| crystal | space group | functional | remark | result |
|---|---|---|---|---|
| SnCu2Ba | R-3m | PBEsol | doubtful | c-axis Drude plasma frequency 2.709 eV |
| ZnPt3V2 | P4/mmm | PBEsol+DMFT | - | largest persistent d-electron local moment in the paramagnet 0.394 μ_B; largest instantaneous d-shell magnetic moment 1.952 μ_B; quasiparticle mass renormalization 1.365 |